crystal	system	functional	remark	barrier height from the adsorbed reactant to the transition state [eV]
elementary step CHCHCHCHCHO* + * → CHCHCHCCHO* + H* on Ir(111)	-	RPBE//rev-vdW-DF2	-	0.54
the reaction AlCl3* → AlCl2* + Cl* on Al/Ni-terminated NiAl(110) precovered with 7.5 Cl per nm²	0.94 nm² cell	RPBE//rev-vdW-DF2	the layer rearranges into a higher form than its reference, and a lower one may exist; an adsorbed state may be short-lived; the barrier may be too high, as the path starts above the reactants' lowest state; the saddle has no imaginary mode on a rigid slab; the reactant is unbound in this method, so this means little	1.08
the reaction TaCl4* → TaCl3* + Cl* on Al-terminated Al3Ta(110)	-	RPBE//rev-vdW-DF2	the program warned about an electronic state	0.47
the reaction SiH3* → SiH2* + H* on Si-terminated Mo3Si(110)	-	r²SCAN+rVV10//rev-vdW-DF2	the same calculation in rev-vdW-DF2 missed its lab check; the top lies below the separated reactants or products	0.12